First-principles data

KInGa2 (space group Fm-3m) by PBEsol => bulk modulus 33 GPa